Formula; Case; Method; Result
α-Al2O3(0001) originally bare, then O → 2 F substitution at 0.7 per nm²; recoil ejection of F from the surface, kick along the outward normal to the F atom, which has 3 F-Al bonds to the surface and lies 2.33 Å below the highest atom, 1.37 nm² cell at 0 K, one trajectory after a recoil of 14.97 eV; r²SCAN molecular dynamics; "force pulling the F back (at 43.19 fs) 1.17 eV/Å; force pulling the F back (at 52.34 fs) 0.69 eV/Å"
GaN(0001) with 0.75 ML F (three per four top-layer Ga atoms); recoil ejection of F from the surface, kick along the outward normal to the F atom, which has 2 F-Ga bonds to the surface and lies 0.50 Å below the highest atom, 1.05 nm² cell at 0 K, one trajectory after a recoil of 6.17 eV; r²SCAN molecular dynamics; "force pulling the F back (at 6.99 fs) 2.90 eV/Å; force pulling the F back (at 14.96 fs) 2.85 eV/Å; force pulling the F back (at 22.93 fs) 2.22 eV/Å; force pulling the F back (at 34.74 fs) 1.43 eV/Å; force pulling the F back (at 49.34 fs) 0.59 eV/Å"